First-principles data

| Crystal | Case | Method | Remark | Result |
|---|---|---|---|---|
| (111) surface of silicon with one H atop every top-layer Si atom | etch step (*Si)3SiH + HF(g) + H2O(g) → (*Si)2SiHF + *SiH + H2O(g) (HF breaking the Si-Si back bond, with H2O as the proton's relay), 1.15 nm² cell | transition-state theory on r2SCAN+rVV10 | this method missed its lab check on barriers | log10 of the surface reaction rate constant in s⁻¹ at 25 °C, from the adsorbed state -21.1; log10 of the surface reaction rate constant in s⁻¹ at 250 °C, from the adsorbed state -7.4; log10 of the surface reaction rate constant in s⁻¹ at 600 °C, from the adsorbed state -0.2 |
| non-crystalline SiO2 with 4.1 surface OH per nm² | reaction O-H* + SiMe3Cl → O-SiMe3* + HCl (first ligand exchange), 1.45 nm² cell | transition-state theory on HSE06-D3(BJ)//r2SCAN+rVV10 | r2SCAN+rVV10 missed its lab check on barriers; one patch of a glass that a learned potential made; the reference surface relaxed to a lower form | log10 of the surface reaction rate constant in s⁻¹, starting from the adsorbed state, at 400 °C 0.7 |